Simulation summary

Calculations on triclinic K11In(PO4)4 (P1) with r2SCAN+rVV10 yield a shear modulus of 16 GPa and a Young's modulus of 42 GPa.
With PBEsol, we obtain for Li2PdCuH6 (Fm-3m) a shear modulus of 43 GPa and a Young's modulus of 109 GPa.
With r2SCAN, we obtain for MgGeSe3 (C2/m) a shear modulus of 22 GPa and a Young's modulus of 56 GPa.
With PBEsol, we obtain for hexagonal Hf2SiSe (P63/mmc) a shear modulus of 56 GPa and a Young's modulus of 146 GPa.